transition-state theory on RPBE with PBEsol's prefactor predicts that an Pd monomer at a B step, the kind with triangular microfacets, on Pd(111) (remark: the same calculation in r2SCAN+rVV10 missed its lab check on barriers; the slab's magnetism may be an artefact; the prefactor is assumed, and may be tenfold off) has a push-out rate per path for descending the step at 25 °C of 4.7e+07 s⁻¹, a push-out rate per path for descending the step at 100 °C of 3.9e+08 s⁻¹, a push-out rate per path for descending the step at 250 °C of 4.5e+09 s⁻¹ and a push-out rate per path for descending the step at 400 °C of 1.7e+10 s⁻¹.